- TaN(100) (cubic, clean, distorted), surface Ta atom (bonded to 5 N, and to C of the adsorbate; 2.6 Å below the adsorbate-free surface's top heavy atom) beside reacted CF (split into C (on N and Ta) and F (on Ta)), at a coverage of 0.65/nm²: r²SCAN on r²SCAN+rVV10 geometries (remark: the thin slab distorts; the surface is metastable, as it has a lower form; other products may be lower) ground-state QTAIM charge of Ta 1.46 e, QTAIM charge of Ta in the presence of the core hole, including the hole's charge 0.94 e